Computed values

| crystal | case | method | remark | result |
|---|---|---|---|---|
| clean W(110) | reaction W(CO)6 → W(CO)5* + CO*, 1.13 nm² cell, gas at 10 Pa | transition-state theory on r²SCAN+rVV10 | this method missed its lab check on sticking probabilities; a lower path may exist; other bonds change too; the adsorbed molecule has a nearly broken bond | log10 of the net rate per site in s⁻¹ at 150 °C, ignoring competing reactions 4.1; log10 of the net rate per site in s⁻¹ at 250 °C, ignoring competing reactions 4.1; log10 of the net rate per site in s⁻¹ at 350 °C, ignoring competing reactions 4.0; log10 of the net rate per site in s⁻¹ at 450 °C, ignoring competing reactions 3.8 |
| amorphous Al2O3 with 7.2 OH per nm² | reaction C3H9OSi* + H2O → C3H10OSi + OH* at a full inhibitor layer of (dimethylamino)trimethylsilane (bound by SiMe3(NMe2) + H* → SiC3H9* + C2H7N; 2.7 per nm²), 1.11 nm² cell, gas at 10 Pa | transition-state theory on rev-vdW-DF2//r²SCAN+rVV10 | r2SCAN+rVV10 missed its lab check on layers' densities and losses; a higher saddle may lie on the way; one patch of a glass that a learned potential made; other bonds change too; the slab has a lower form | log10 of the net rate per site in s⁻¹ at 150 °C, ignoring competing reactions -5.2; log10 of the net rate per site in s⁻¹ at 250 °C, ignoring competing reactions -4.1; log10 of the net rate per site in s⁻¹ at 350 °C, ignoring competing reactions -3.4; log10 of the net rate per site in s⁻¹ at 450 °C, ignoring competing reactions -2.8 |
| clean Cu(111) | reaction Hf(OtBu)4 → Hf(OtBu)3* + OtBu* (Hf(OtBu)4 = tetrakis(tert-butoxo)hafnium) at a full inhibitor layer of pyridine (bound by pyridine → C5H4N* + ½ H2; 4.7 per nm²), less one molecule per cell,, 1.48 nm² cell, gas at 10 Pa | transition-state theory on r²SCAN+rVV10 | not checked against measurements; a surface atom is drawn up, over an unknown barrier; from a constrained structure, not a true saddle; the final products' energy is unknown; with estimated vibrations | log10 of the net rate per site in s⁻¹ at 150 °C, ignoring competing reactions -36.3; log10 of the net rate per site in s⁻¹ at 250 °C, ignoring competing reactions -30.2; log10 of the net rate per site in s⁻¹ at 350 °C, ignoring competing reactions -26.0 |
| a-Si3N4 with 4.3 NH2/nm² and 4.3 NH/nm² | reaction N-H* + Mo(MeCp)(CO)2(NO) → N-Mo(CO)2(NO)* + MeCpH (Mo(MeCp)(CO)2(NO) = dicarbonyl(methylcyclopentadienyl)(nitrosyl)molybdenum) at a full inhibitor layer of acetic acid (bound by AcOH + NH2* → C2H3O2* + NH3; 4.3 per nm²), less one molecule per cell,, 1.16 nm² cell, gas at 10 Pa | transition-state theory on ωB97M-V//r²SCAN+rVV10 | not checked against measurements; its edge-sharing tetrahedra may be unusually reactive; one patch of a glass that a learned potential made; the slab has a lower form; with estimated vibrations | log10 of the net rate per site in s⁻¹ at 150 °C, ignoring competing reactions -22.3; log10 of the net rate per site in s⁻¹ at 250 °C, ignoring competing reactions -18.5; log10 of the net rate per site in s⁻¹ at 350 °C, ignoring competing reactions -15.9 |